Calculated properties

crystal; symmetry; case; theory; typical Zn–Zn nearest-neighbor distance [Å]; typical interatomic distance from zinc to the closest silicon atom [Å]; typical interatomic distance from zinc to the closest nickel atom [Å]; typical Si–Si nearest-neighbor distance [Å]; typical interatomic distance from silicon to the closest nickel atom [Å]; typical Ni–Ni nearest-neighbor distance [Å]
NiSi; Pnma; randomly placed Zn atoms on Si sites, 3.1 per 100 lattice sites, or 6% of the Si sites; DFT-PBEsol; 4.55; 2.61; 2.38; 2.63; 2.27; 2.64